Simulation summary

| Formula | Space group | Method | Average DOS within approximately ±0.4 eV of the Fermi level [states/eV per atom] |
|---|---|---|---|
| W₃TaS₈ | P-6m2 | optB88-vdW | 0.176 |